| formula | case | functional | electron affinity [eV] |
|---|---|---|---|
| (0001)-oriented shandite-type Co3InSnS2 surface | outermost layer In, subsurface S, from the bulk band edges | HSE06 | 4.41 |